Computed values

[CHGNet 0.3.0 (machine-learned potential)] WC-type ZrTe, +1.5% uniaxial strain along [11-20], other dimensions held (remark: doubtful: it relaxed to a cell whose proportions differ from the given one's by over 8%): lowest Γ-point phonon frequency excluding acoustic modes (imaginary reported as negative) = 116.4 cm-1
[DFT-PBEsol] monoclinic ordered In₂S₂.₅Te₀.₅ in C2/m, #12: lowest Γ-point phonon frequency excluding acoustic modes (imaginary reported as negative) = -44.65 cm-1
[DFT-PBEsol] rhombohedral ordered In₀.₂₅Al₀.₇₅As₀.₅Sb₀.₅ in R3m, #160, on the lattice of InAl3P2Sb2: lowest Γ-point phonon frequency excluding acoustic modes (imaginary reported as negative) = 33.04 cm-1
[DFT (r2SCAN)] stannite CuMn₂InSe₄, -1.5% biaxial strain in the (001) plane: lowest Γ-point phonon frequency excluding acoustic modes (imaginary reported as negative) = 58.01 cm-1
[DFT (r2SCAN)] cubic Mo₃Ir in Pm3̄n, #223, at 2.5 GPa: lowest Γ-point phonon frequency excluding acoustic modes (imaginary reported as negative) = 87.69 cm-1
[DFT-PBEsol] triclinic MgTl₂SeSTe₂ in P1, #1: lowest Γ-point phonon frequency excluding acoustic modes (imaginary reported as negative) = 39.76 cm-1
[DFT (r2SCAN)] MoPt2-type VPt₂ in Immm, #71, +1% biaxial strain in the (001) plane: lowest Γ-point phonon frequency excluding acoustic modes (imaginary reported as negative) = 105.1 cm-1
[DFT-PBEsol] orthorhombic Hf₂AlSi₂ in Immm, #71: lowest Γ-point phonon frequency excluding acoustic modes (imaginary reported as negative) = 91.29 cm-1